Computed values

Task: estimate the AMSET (on r²SCAN's bands) result for AgZn₂GaS₄ [I4̄] (light: lamp, lifetime: 1, gap: HSE06, bands: semilocal).
Answer: electron mobility (μe) of the cell's absorber 301.9 cm2/V·s and hole mobility μp in the solar cell 36.1 cm2/V·s